Computed values

Pbcn Hf₀.₅Zr₀.₅O₂ (111) slab in vacuum (5 cation layers), indices for lattice parameters 4.9, 5.7 and 5.2 Å, cation planes alternately Hf and Zr, ε_biaxial = -1.5%, pristine surfaces; LDA on r²SCAN+rVV10 geometries (remark: not checked against measurements; it may have no barrier to the lower form; only metastable); surface formation energy (mean of both faces, relative to the equally strained crystal): 1.46 J/m^2; relative energy (unstrained monoclinic P21/c bulk taken as zero): 617.6 meV per cation; vacuum level offset ΔE_vac (positive polar face minus negative polar face): 0.09 eV